{"formula": "cubic Zr-Au-In compound ZrAuIn", "sg": "No. 216", "xc": "DFT-r2SCAN", "volume [Å³/atom]": 22.6}